Formula & Symmetry & Case & Functional & Result \\
\hline
FeCr2Te4 (iron chromium telluride) & C2/m & Bi on the Te site (Bi_Te) (5-fold site), sublattice concentration 1/16 & mBEEF & N(E) within ~0.4 eV of E_F 0.419 states/eV per atom; DOS spin polarization near E_F 9.96 %; total spin magnetic moment of the cell 32.66 μB; highest spin moment of any atom 3.288 μB \\
lautite (CuAsS) & - & Sn on the As site (Sn_As), sublattice concentration 1/16 & BLYP & N(E) within ~0.4 eV of E_F 0.145 states/eV per atom \\
Ta4GaTeSe3S4 & R3m & - & GGA-PBEsol & N(E) within ~0.4 eV of E_F 0.332 states/eV per atom; Hill shear modulus 36.40 GPa; Hill-averaged Young's modulus 93.66 GPa; max. Γ phonon freq. (computed cell) 403.0 1/cm; ν_H 0.287; polycrystalline longitudinal sound velocity 3.986 km/s \\
intermetallic SrPdIn & Pnma & Pt on the Pd site (Pt_Pd), sublattice concentration 1/8 & r2SCAN+SOC & N(E) within ~0.4 eV of E_F 0.501 states/eV per atom \\
La7Bi2SbN2 & I4/mmm & neutral La vacancy (V_La) (site 1 of 3), 24-atom supercell & GGA-PBEsol & N(E) within ~0.4 eV of E_F 0.758 states/eV per atom \\
Fe3As (iron arsenide) & Pm-3n & neutral Fe vacancy (V_Fe), 32-atom supercell & GGA-PBEsol & N(E) within ~0.4 eV of E_F 0.711 states/eV per atom; DOS spin polarization near E_F -29.56 %; total spin magnetic moment of the cell 52.01 μB; highest spin moment of any atom 2.405 μB \\
intermetallic Sr3PtIn3Sn2 & P31m & neutral In vacancy (V_In), 27-atom supercell & r²SCAN & N(E) within ~0.4 eV of E_F 0.447 states/eV per atom \\
eta-carbide-type Ti4Cu2O & - & Zr on the Ti site (Zr_Ti) (6-fold site), sublattice concentration 1/16 & AM05 & N(E) within ~0.4 eV of E_F 0.945 states/eV per atom; DOS spin polarization near E_F -0.23 %; total spin magnetic moment of the cell 0.208 μB; highest spin moment of any atom 0.016 μB \\